polar orthorhombic (Pca21) HfO2 with Sr on 3.12% of the cation sites and compensating vacancies on 1.56% of the O sites, (111) film at +3% biaxial strain, one quasi-random Hf31SrO63 cell, single domain, axis 1 the long one and 3 along the polarization as counted from fluorite by r²SCAN+rVV10 (remark: not checked against measurements) → C11 219 GPa, C22 358 GPa, C33 360 GPa, C23 100 GPa, C13 47 GPa, C12 77 GPa
w-GaN:La with La at 16.7% of cation sites, (0001) film, +3% biaxial strain, one Ga40La8N48 SQS, single-domain by r2SCAN (remark: not checked against measurements) → C11 222 GPa, C12 89 GPa, C13 87 GPa, C33 258 GPa, C44 72 GPa